Calculated properties

ScHfPt4Si2 in Amm2, #38 / HSE06 hybrid DFT / DOS within ~0.4 eV of E_F: 0.235 states/eV per atom
Ba2Ga3Al4Ge in P-4m2, neutral Ga vacancy (4-fold site), 40-atom cell / HSE06 hybrid DFT / DOS within ~0.4 eV of E_F: 0.240 states/eV per atom